Computed values

Sc2SeP (space group #166); SCAN; computed energy gap 0.0 eV
AgInTeSe (space group #1); BEEF-vdW; volume 26 Å³ per atom
CsRbTlInTe2 (space group Pm); r²SCAN; average ε_∞ 6.326; n_∞ (orientational average) 2.515
InGaB2N4 (space group #38), +3.6% [010] uniaxial strain, lateral dimensions fixed; DD-RSH-CAM; computed smallest direct gap 3.277 eV
LaCuAl2Ga (space group #107), (001) biaxial strain, ε = -3%; MACE-MPA-0 (machine-learned potential) (remark: without LO-TO splitting); highest optical phonon frequency at Γ 288 cm-1
KLuTe2 (space group R-3m); LMBJ; electron effective mass 0.52 m₀
Pb3Si5 (space group #8); MACE-MPA-0 (machine-learned potential); volume 27 Å³ per atom
Ba2La2Ag2SeS5 (space group #8); r²SCAN; lattice constant a 18.13 Å; b 4.244 Å; cell length c 8.746 Å; D_calc 5.125 g/cm3; mean NN distance 2.838 Å; β (conventional cell) 104.0 deg
Ta4CuAl3 (space group #156); HISS+SOC; computed energy gap 0.0 eV
LiBeP (space group #166); DFT-LDA; electron effective mass 0.32 m₀
Zr2PtS4Se2 (space group #156); rVV10; volume 23 Å³ per atom
Ba4Ca2HfO8 (space group I4/mmm); r²SCAN (remark: doubtful: the cell and its end members may not have kept one structure); Ba6HfO8–Ca6HfO8 mixing energy (Fm-3m endmembers as reference) 122.2 meV per atom
GeSi3 (space group #59), (001) biaxial strain, ε = +3%; HSE; computed smallest direct gap 0.861 eV
TaNbCo2Si2 (space group #115), (001) biaxial strain, ε = +0.75%; r²SCAN+rVV10; volume 15 Å³ per atom
Sc4Rh4TeS3 (space group #215); GGA-PBEsol; modulus of rigidity (Hill average) 39.11 GPa; isotropic Young's modulus in the Voigt–Reuss–Hill (VRH) scheme 106.6 GPa; ω_max(Γ) of the simulation cell 296.6 cm-1; ScRhTe–ScRhS mixing energy (F-43m endmembers as reference) 40.37 meV per atom; Poisson's ratio from the Hill-averaged bulk and shear moduli 0.363; longitudinal wave speed c_L in a polycrystal 5.329 km s⁻¹
V2Rh3 (space group #71), under an applied pressure of 12 GPa; r²SCAN; lattice constant a 2.685 Å; b 3.523 Å; cell length c 13.70 Å; D_calc 10.52 g/cm3; mean NN distance 2.552 Å